First-principles data

r²SCAN, of the electrons alone, at long wavelengths predicts that BrCl3Pb (C2/m) has a birefringence Δn of 0.592 and a RI of 2.104.

r²SCAN, of the electrons alone, at long wavelengths gives Bi2Cs2PbTe5 (R3m) a birefringence Δn of 1.061 and a RI of 3.356.

r²SCAN, of the electrons alone, at long wavelengths gives ordered PbTe0.5Se0.5 (R-3m) a birefringence Δn of 0.045 and a RI of 4.512.

r²SCAN, of the electrons alone, at long wavelengths predicts that S3Sb2 (P21/m) has a birefringence Δn of 0.720 and a RI of 3.268. When S3Sb2 (amorphous) is measured, the refractive index is 3.148 (at 633 nm, ellipsometry). When S3Sb2 (stibnite, Pnma) is measured, the size of the birefringence is 0.37 (single crystal, at 431 nm, difference of two measured principal indices).

r²SCAN, of the electrons alone, at long wavelengths gives Cs2P2Pt (Cmcm) a birefringence Δn of 0.832 and a RI of 2.615.

r²SCAN, of the electrons alone, at long wavelengths predicts that KMg4As3 (P4/mmm) has a birefringence Δn of 0.246 and a RI of 2.569.

r²SCAN, of the electrons alone, at long wavelengths gives MgGeTe2 (R-3m) a birefringence Δn of 0.396 and a RI of 4.040.

r²SCAN, of the electrons alone, at long wavelengths gives C2CaN2S2 (C2/c) a birefringence Δn of 0.344 and a RI of 1.897.